{"compound": "aluminium antimonide", "space_group": "No. 216", "system": "(110)-oriented surface, 8.7 Å thick", "method": "GGA-PBE", "electron affinity [eV]": 4.16, "experiment": "electron affinity 3.65 eV (single crystal, (110) face, photoelectric threshold minus gap)"}
{"compound": "TaWSe4", "space_group": "No. 59", "system": "2D sheet, 2-layer-thick film", "method": "AM05", "remark": "doubtful: the run may have ended in a false, metastable or unconverged electronic or spin state", "work function [eV]": 5.32}
{"compound": "Hf2TiSe6", "space_group": "C2/m", "method": "LDA", "remark": "doubtful", "density of states within about 0.2 eV of the Fermi level [states/eV per atom]": 0.189}
{"compound": "LiSbSe2", "space_group": "No. 11", "method": "PET-OMat-S (machine-learned potential)", "remark": "doubtful", "elastic Debye temperature [K]": 211.2}
{"compound": "Al2B3P5", "space_group": "Cm", "system": "(010) surface, 6.8 Å film", "method": "GGA-PBEsol", "ionization energy [eV]": 5.49}
{"compound": "ordered Sc0.25In0.25Ga0.5BN2", "space_group": "No. 5", "method": "GGA-PBEsol", "mean distance from In to its 4 nearest neighbours [Å]": 2.104, "mean distance from Sc to its 4 nearest neighbours [Å]": 2.064}
{"compound": "cubic niobium-three-tin", "method": "PW91", "calculated band gap [eV]": 0.00, "experiment": "band gap 0 eV (A15, a metal, no gap)"}
{"compound": "zinc metasilicate", "space_group": "No. 44", "method": "r2SCAN+D3(BJ)", "calculated widest gap near the Fermi level [eV]": 3.257, "calculated gap between filled and empty levels [eV]": 3.257}
{"compound": "Mo", "space_group": "Im-3m", "system": "(001) surface, 11.1 Å film", "method": "GGA-PBE", "surface energy [J/m2]": 3.27, "experiment": "Mo (Im-3m): mean surface energy 1.96 J/m² (at melting point)"}
{"compound": "HfTi2N3", "space_group": "No. 164", "method": "r²SCAN", "density of states within about 0.4 eV of the Fermi level [states/eV per atom]": 0.359}
{"compound": "ZrGe2SiO8", "space_group": "Cmmm", "system": "(010) surface, 9.6 Å film", "method": "GGA-PBE", "remark": "doubtful: it includes the strain energy of another functional's geometry", "surface energy [J/m2]": 0.87}
{"compound": "SrZn2N2", "space_group": "No. 10", "system": "(110)-oriented surface, 10.2 Å thick", "method": "GGA-PBEsol", "mean distance to the nearest neighbour [Å]": 2.038, "distance between the film's outermost nuclei [Å]": 7.910, "shortest distance between two atoms [Å]": 1.839}
{"compound": "La2Co3", "space_group": "No. 64", "method": "MACE-MPA-0 (machine-learned potential)", "formation energy [eV/atom]": -0.09}
{"compound": "ordered Hg0.5Zn0.5S0.5Se0.5", "space_group": "No. 160", "system": "(11-20)-oriented surface, 8.3 Å thick", "method": "GGA-PBE", "surface energy [J/m2]": 0.22}
{"compound": "PtTe", "space_group": "No. 166", "method": "r²SCAN", "remark": "doubtful: it includes the strain energy of another functional's geometry", "formation energy [eV/atom]": -0.39}
{"compound": "disodium triselenide", "space_group": "No. 36", "method": "GGA-PBEsol", "volume [Å³/atom]": 23.7}